Calculated properties

monoclinic niobium tungsten palladium silicide (NbWPd₂Si₂) (space group No. 11), (010) slab, 7.4 Å slab; DFT-HSE06 (remark: doubtful: it includes the strain energy of another functional's geometry); E_surf: 2.4 J/m2
(100) monoclinic intermetallic Ta₂Mo surface (space group No. 12), 16.0 Å slab; PET-OMAD-S (machine-learned potential); E_surf: 3.1 J/m2
(112̄0) rhombohedral intermetallic CoNiCu₂ surface (space group No. 166), 3.7 Å slab; optB88-vdW (remark: doubtful: it includes the strain energy of another functional's geometry); E_surf: 2.4 J/m2
(001) orthorhombic CuPSe surface (space group No. 62), 8.0 Å slab; MACE-MPA-0 (machine-learned potential); E_surf: 0.8 J/m2
(112̄0) trigonal BaGaGeH surface (space group No. 156), 10.8 Å slab; DFT-PBEsol; E_surf: 0.8 J/m2
(001) orthorhombic intermetallic Au₂Cu₃ surface (space group No. 71), 14.6 Å slab; MACE-MPA-0 (machine-learned potential); E_surf: 0.8 J/m2; vs experimental value: Cu0.6Au0.4 (alloy): mean surface energy 0.93 J/m² (1123 K)
cubic copper germanide (Cu₃Ge) (space group No. 221), (311) slab, 6.6 Å slab; PET-MAD-S 1.6 (machine-learned potential); E_surf: 1.3 J/m2
(100) tetragonal intermetallic V₇Ru surface (space group No. 139), 6.3 Å slab; DFT-HSE06 (remark: doubtful: it includes the strain energy of another functional's geometry); E_surf: 3.0 J/m2
NiAs-type BaO (space group P63/mmc), (11-20) surface, 11.2 Å film; DFT-PBEsol; E_surf: 0.6 J/m2
MoCo5Pt6 (space group Immm), (001) surface, 17.0 Å film; PET-OMat-S (machine-learned potential); E_surf: 2.1 J/m2
Ta5W3 (space group P4/mmm), (110) surface, 9.1 Å film; optB88-vdW (remark: doubtful: it includes the strain energy of another functional's geometry); E_surf: 2.9 J/m2
Mg4AgIn5 (space group P4/mmm), (110) surface, 6.8 Å film; DFT-HSE06 (remark: doubtful: it includes the strain energy of another functional's geometry); E_surf: 0.6 J/m2
NiCuAl2 (space group Fm-3m), (110) surface, 8.2 Å film; DFT-PBEsol; E_surf: 1.5 J/m2
Cs2NiBr5 (space group I4mm), (100) surface, 7.5 Å film; vdW-DF-C09 (remark: doubtful: it includes the strain energy of another functional's geometry); E_surf: 0.3 J/m2
(100) orthorhombic Sc₃Se₂S surface (space group No. 71), 7.5 Å slab; DFT (LDA) (remark: doubtful: it includes the strain energy of another functional's geometry); E_surf: 1.1 J/m2
(101̄0) trigonal intermetallic Pd₄Cu₃Ga₂ surface (space group No. 164), 7.2 Å slab; DFT-r2SCAN; E_surf: 1.6 J/m2